Compound  Symmetry  System  Theory  Seebeck coefficient (1e+18 cm⁻³ doping, 600 K) [μV K⁻¹]  Seebeck coefficient (1e+19 cm⁻³ doping, 600 K) [μV K⁻¹]  Seebeck coefficient (1e+20 cm⁻³ doping, 600 K) [μV K⁻¹]
tetragonal Ag$_{2}$InAlSe$_{4}$  I$\bar{4}$  n-type conduction  HSE06 + SOC  -338  -158  -49